First-principles data

| crystal | symmetry | theory | bulk modulus B_0 [GPa] |
|---|---|---|---|
| O₈PbSn₃ | Pm | SevenNet-0 (machine-learned potential) | 98 |